DFT results

[optB88-vdW//rev-vdW-DF2] NCCN(ads) → CCN(ads) + N(ads) on the Ru(10-15) surface (remark: the same calculation in rev-vdW-DF2 missed its lab check): ETS − EIS, with the adsorbed reactant as initial state = 0.97 eV